Calculated properties

Within ωB97M-V/C-PCM//B3LYP-D4, hydrolytic Si–Si scission of Si(GeH3)2(OH)-SiH3, a cluster model for SiGe, in water (pure water, 3 explicit water molecules added, direct reaction, no adduct formed) (remark: this method missed its lab check) is found to have a ΔG of the reactant complex vs. separated reactants (25 °C) of 18.2 kJ mol⁻¹, a Gibbs free energy of TS1 (Si–O formation, Si–Si cleavage and H transfer) relative to the separated reactants at 25 °C of 116.2 kJ mol⁻¹, a G_rel of the intermediate after bond scission and attachment of a new group to the center (25 °C, reference: separated reactants) of 102.2 kJ mol⁻¹, a free energy of the hydrogen-transfer transition state TS2 with respect to the isolated reactants at 25 °C of 105.6 kJ mol⁻¹ and a relative free energy of the product complex (PC) at 25 °C, with the sum of the isolated reactants set to zero of -72.9 kJ mol⁻¹.
The reaction C2H3O* + H2O → C2H4O + OH* at a full inhibitor layer of acetic acid (bound by AcOH → C2H3O* + O* + ½ H2; 3.9 per nm²) on bare Mo(110) slab (1.54 nm² supercell, gas pressure 10 Pa) was studied in transition-state theory on r2SCAN+rVV10 (remark: this method missed its lab check on layers' densities and losses), where its Arrhenius activation energy of the reaction from the adsorbed state at 250 °C equals 0.66 eV, its lg(A/s⁻¹) for the forward reaction of the adsorbed reactant, T = 250 °C equals 10.1, its log10[k(250 °C)/s⁻¹] for the adsorbed precursor state reacting equals 3.7, its log10 of the reverse rate constant in s⁻¹ at 250 °C equals 6.0, its Arrhenius activation energy for desorption of the gaseous product at 250 °C equals 1.24 eV and its log10 of the prefactor of desorption of the gaseous product in s⁻¹ at 250 °C equals 18.5.
Within G0W0@r2SCAN + r2SCAN+rVV10 relaxation energies, F_Se in γ-indium monoselenide (lattice site of multiplicity 3 and Wyckoff letter a, bonded to 3 In, bond lengths averaging 2.65 Å) (remark: not converged with the cell's size; not checked against measurements) is found to have an E(+/-) - E_VBM of 1.02 eV.
the reaction of [PtCl4(OH)2]²⁻ with Cl⁻ and H⁺ in water to give [PtCl5(OH)]²⁻ and H2O was studied in DLPNO-CCSD(T)/CBS//B3LYP-D4 plus ωB97M-V/SMD solvation with no outer waters and a literature proton hydration energy (remark: not checked against measurements, and ωB97M-V/SMD's mean absolute error on binding constants is 8.1 log units), where its common logarithm of the reaction equilibrium constant at 25 °C equals 15.3.